* wolframite-type GaTaO4, Ga 2p3/2: DFT-HSE06 binding energy with respect to the top of the valence band 1111.71 eV